Ca2N2H (space group C2/c) by HISS (remark: doubtful: the k-mesh, or the interpolation on it, may be too coarse) → density of states within about 0.2 eV of the Fermi level 0.154 states/eV per atom
tetragonal AsCa4ClSSe (space group I-4m2) by r²SCAN+D3(BJ) → static dielectric constant 12